First-principles data

Compound, Symmetry, System, Functional, Remark, Result
HfNb2CN2, P3m1, -, DFT-LDA, doubtful: it includes the strain energy of another functional's geometry, heat of formation -1.4 eV per atom
Co2MnRuSn2, P-3m1, -, DFT (PBE), -, heat of formation 0.0 eV per atom
MoReS2Se2, -, isolated sheet, DFT (PBE), doubtful, work function Φ 4.6 eV
Pd3Al, Pm-3m, -, WC, -, "near-Fermi-level density of states (DOS, window half-width ≈ 0.2 eV) 0.809 states/eV per atom; mean Fermi speed 3.408 10⁵ m/s"
PdSi4Ti3, Pm, -1% isotropic strain within the (001) plane, LAK, -, "near-Fermi-level density of states (DOS, window half-width ≈ 0.2 eV) 0.577 states/eV per atom"
CrN2Ti, P2/m, under +3% shear between [001] and [010], MACE-MPA-0 (machine-learned potential), -, strain energy Es 2.987 meV/atom; σ_shear 3.627 GPa
BGaP2, P-4m2, at a pressure of 1.5 GPa, MACE-MPA-0 (machine-learned potential), -, minimum optical phonon frequency ω_min at the Γ point (imaginary modes negative) 149.9 cm⁻¹
Cu6MgZn, P4/mmm, -, r2SCAN meta-GGA, -, heat of formation -0.1 eV per atom